| Crystal | Symmetry | System | Functional | Remark | Result |
|---|---|---|---|---|---|
| tetragonal ZnScZr2 | P4mm | lattice parameters set to MgScZr2 values | HSE06 | - | N(E) within ~0.2 eV of EF 0.895 states/eV per atom; average Fermi velocity 2.372 10⁵ m/s |
| Ba3CoN2O | P4/mmm | - | PBEsol+SOC | - | N(E) within ~0.2 eV of EF 0.572 states/eV per atom; largest on-site spin moment 1.319 μB; largest magnitude of the atomic orbital moment μL 0.116 μB |
| rhombohedral Zr2VAl3 | R-3m | uniaxial strain ε = +2.4% along [0001] | HSE06 | - | N(E) within ~0.2 eV of EF 0.435 states/eV per atom; spin polarization ratio near the Fermi energy 12.37 %; largest on-site spin moment 2.077 μB; E_strained − E_unstrained 6.715 meV/atom; σ (uniaxial, tension positive) 4.835 GPa |
| rhombohedral V4Ta | R-3m | - | vdW-DF-cx | - | N(E) within ~0.2 eV of EF 1.654 states/eV per atom |
| tetragonal CaMg2Pt2 | I4/mmm | - | PBEsol | - | N(E) within ~0.2 eV of EF 0.356 states/eV per atom; polycrystalline shear modulus in the Voigt-Reuss-Hill approximation 26.05 GPa; E_Hill 70.49 GPa; second-order elastic constant C11 99.51 GPa; second-order elastic constant C12 56.98 GPa; second-order elastic constant C13 68.93 GPa |
| orthorhombic WTiNb2C4 | Pmm2 | lattice parameters set to WTiMo2C4 values | SCAN+rVV10 | - | N(E) within ~0.2 eV of EF 0.485 states/eV per atom |
| Hf3TiN4 | Pmm2 | - | r2SCAN+rVV10 | - | N(E) within ~0.2 eV of EF 0.282 states/eV per atom |
| tetragonal SrPdZnAl2 | I4mm | - | HSE06 | - | N(E) within ~0.2 eV of EF 0.432 states/eV per atom; polycrystalline shear modulus in the Voigt-Reuss-Hill approximation 30.68 GPa; E_Hill 79.34 GPa; second-order elastic constant C11 102.6 GPa; second-order elastic constant C12 32.43 GPa; second-order elastic constant C13 52.06 GPa |
| rhombohedral Zr2Si3C4Ge | R3m | under 6 GPa pressure | HISS | - | N(E) within ~0.2 eV of EF 0.199 states/eV per atom |
| orthorhombic VWIrPt | Pmmm | lattice parameters set to VWIrNi values | PBEsol | - | N(E) within ~0.2 eV of EF 0.486 states/eV per atom; average Fermi velocity 6.241 10⁵ m/s; Drude plasma energy ħω_p averaged over directions 6.747 eV; direction-averaged ρλ 7.820 10⁻¹⁶ Ω m² |
| cubic RuCuP | F-43m | - | HSEsol | - | N(E) within ~0.2 eV of EF 0.380 states/eV per atom; average Fermi velocity 7.871 10⁵ m/s |
| tetragonal BaAl2GaSi | I4mm | - | rev-vdW-DF2 | - | N(E) within ~0.2 eV of EF 0.449 states/eV per atom |
| Fr2CuCl5 | P4/mmm | - | HSE06 | - | N(E) within ~0.2 eV of EF 0.313 states/eV per atom; spin polarization ratio near the Fermi energy 66.49 %; polycrystalline shear modulus in the Voigt-Reuss-Hill approximation 6.13 GPa; E_Hill 15.41 GPa; second-order elastic constant C11 16.72 GPa; second-order elastic constant C12 4.81 GPa |
| Hf2SnN | R3m | - | r2SCAN+D3(BJ) | - | N(E) within ~0.2 eV of EF 0.337 states/eV per atom; average Fermi velocity 6.957 10⁵ m/s; Drude plasma energy ħω_p averaged over directions 5.313 eV; Drude ħω_p (ab-plane component) 6.103 eV; ħω_p,c 3.194 eV; direction-averaged ρλ 13.25 10⁻¹⁶ Ω m² |
| Sc4As3Se | Cmmm | on the lattice of Sc4Sb3Se | PBEsol | - | N(E) within ~0.2 eV of EF 0.319 states/eV per atom |
| Mg3PtPd2 | P4/mmm | - | HISS | doubtful | N(E) within ~0.2 eV of EF 0.176 states/eV per atom |
| YCu3P2 | P-3m1 | - | r2SCAN | - | N(E) within ~0.2 eV of EF 0.064 states/eV per atom |
| hexagonal Ru3Al5 | P-6m2 | - | HSE06 | doubtful | N(E) within ~0.2 eV of EF 0.344 states/eV per atom |
| TaNbMo2C3 | R3m | - | WC | - | N(E) within ~0.2 eV of EF 0.473 states/eV per atom |
| orthorhombic TaNbAsP | Pmm2 | ε_biax = -3% in the (001) plane, all other strains zero | LDA | - | N(E) within ~0.2 eV of EF 0.123 states/eV per atom |
| trigonal HfSnS3Te | P3m1 | lattice parameters set to TiSnS3Te values | SCAN+rVV10 | - | N(E) within ~0.2 eV of EF 0.372 states/eV per atom |
| hexagonal HfNbN2 | P6_3/mmc | lattice parameters set to HfZrN2 values | optPBE-vdW | doubtful | N(E) within ~0.2 eV of EF 0.624 states/eV per atom |
| NbRu5Al4 | P4/mmm | - | BEEF-vdW | - | N(E) within ~0.2 eV of EF 0.634 states/eV per atom |
| TiNbSnC | P-3m1 | - | LDA (VWN) | - | N(E) within ~0.2 eV of EF 0.495 states/eV per atom |